Within rev-vdW-DF2, Ge8SSe3Te4 (Pm) (uniaxial ε_[010] = +2.4%, ε⊥ = 0) is found to have a hole effective mass (harmonic mean over directions) of 0.358 m₀, an elastic strain energy of 3.481 meV atom⁻¹ and a σ (uniaxial, tension positive) of 1.779 GPa. Within DFT-LDA, BrF3 (Cmc21) (remark: doubtful: it relaxed to a cell whose proportions differ from the given one's by over 8%) is found to have a hole effective mass (harmonic mean over directions) of 1.458 m₀. In3Al3P5As (Pmm2) was studied in r2SCAN meta-GGA, where its hole effective mass (harmonic mean over directions) equals 0.298 m₀. ScInN2 (C2/m) (+1% (001) biaxial strain) was studied in DFT (PBEsol), where its hole effective mass (harmonic mean over directions) equals 0.564 m₀, its elastic strain energy equals 2.495 meV atom⁻¹ and its mean in-plane stress σ∥ (positive = tensile) equals 3.483 GPa. Within r2SCAN+D3(BJ), TiSnS3Se (P3m1) is found to have a hole effective mass (harmonic mean over directions) of 0.500 m₀. Within DFT (PBEsol), MgLaLuO4 (I4mm) (at 6 GPa) (remark: doubtful) is found to have a hole effective mass (harmonic mean over directions) of 2.354 m₀. Within DFT (PBEsol), Y2InGaO6 (P-6m2) is found to have a hole effective mass (harmonic mean over directions) of 1.152 m₀. CdI2-type HfSe2 was studied in r2SCAN meta-GGA, where its hole effective mass (harmonic mean over directions) equals 0.325 m₀.